We ran rev-vdW-DF2 on the (100) surface of CaAu2GaAl (P4/nmm) (6.5 Å film) and found that its work function is 4.12 eV.
We ran r²SCAN+rVV10 on a (11-20)-oriented surface of NbHf3N4 (R-3m) (6.3 Å thick film) and found that its density of states within about 0.2 eV of the Fermi level is 0.463 states/eV per atom.
When CuFrO2 (Cmcm) is calculated with DFT-PBEsol (remark: doubtful), the mean electron effective mass is 1.54 electron masses.
We ran r²SCAN+D3(BJ) on W4Mo2TaNb2 (C2/m) (remark: doubtful: it includes the strain energy of another functional's geometry) and found that its energy of mixing from Nb2TaW6 and Nb2TaMo6 in the C2/m structure is -0.214 meV/atom.
When PtSc3C (Imma) is calculated with BEEF-vdW, the density of states within about 0.4 eV of the Fermi level is 0.876 states/eV per atom.
We ran DFT-PBEsol on CoMgF4 (Cmmm) (biaxially strained by +1% in the (001) plane (tetragonal {001})) and found that its largest spin moment on one atom is 2.552 μB.
When mercury substituting for zinc in AlZnFe2 (I4/mmm) (sublattice concentration 1/9) is calculated with DFT-PBEsol, the lattice constant a is 3.638 Å, the lattice constant c is 7.451 Å, the mean distance from the doped site to its 12 nearest neighbours is 2.657 Å and the change in volume per atom is 1.728 %.
When a neutral carbon-site vacancy (site 2 of 2) in Zr8C4N3O (R-3m) (32-atom cell, chemical potentials of the pure elements) is calculated with DFT-r2SCAN, the formation energy is 2.20 eV.
We ran DFT-r2SCAN on a (100)-oriented surface of HgS (P42/mnm) (14.3 Å thick film) and found that its mean distance to the nearest neighbour is 2.500 Å, its distance between the film's outermost nuclei is 11.73 Å and its shortest distance between two atoms is 2.448 Å.
When Ti2PdAl8 (P4/mmm) is calculated with optB86b-vdW, the density of states within about 0.4 eV of the Fermi level is 0.494 states/eV per atom.
We ran N12-SX on a (110)-oriented surface of IrYCa (F-43m) (7.1 Å thick film) (remark: doubtful: the gap is so narrow that the bands may be crossed or inverted) and found that its calculated band gap is 0.04 eV.
When a neutral antimony-site vacancy in a sheet of SbAsO3 (supercell of 30 atoms) is calculated with DFT-HSE06, the calculated widest gap near the Fermi level is 2.835 eV, the calculated gap between filled and empty levels is 1.910 eV, the net spin moment of the cell is 1 μB and the largest spin moment on one atom is 0.229 μB.